Calculated properties

## EtCpRu(DMPD)/O3/H2 thermal ALD of Ru on Ru(10-15), doses: 10 Pa for 2 s then 100 Pa for 10 s then 100 Pa for 10 s, with 5 s purges, dmpd: 2,4-dimethylpentadienyl
a mean-field microkinetic model on optB88-vdW//rev-vdW-DF2 (worse than guessing on published processes) results
remark: this model missed its lab check; every site acts as a step edge in the model; the precursor already loosens a ligand as it lands; the model has no sink for the precursor's carbon, so any that stays limits growth; self-limited growth
net Ru growth per cycle (200 °C): 1.5 atoms/nm²
net Ru growth per cycle (300 °C): 1.4 atoms/nm²
net Ru growth per cycle (400 °C): 1.1 atoms/nm²